Computed values

Crystal & System & Functional & Remark & log10[uptake rate on Pt(111) / uptake rate on SiO$_{2}$] at 250 °C & log10[uptake rate on Pt(111) / uptake rate on SiO$_{2}$] at 400 °C & log10[uptake rate on Pt(111) / uptake rate on SiO$_{2}$] at 550 °C \\
\hline
clean Pt(111) surface versus an a-SiO$_{2}$ surface with 4.1 OH groups per nm² & initial uptake of MoCl5 after the inhibitor trimethoxy(propyl)silane (100 Pa; a layer with a one-molecule gap in each cell wherever it stays), precursor at 10 Pa & transition-state theory on r²SCAN+rVV10 (no better than guessing on published processes) & this method missed its lab check on sticking probabilities; first steps on ideal surfaces, not a film's selectivity; one patch of a glass that a learned potential made; the slab has a lower form; this approach missed its lab check on selectivity; uptake on Pt(111) is rough; uptake on SiO2 may be too low & 1.0 & 1.8 & 2.2 \\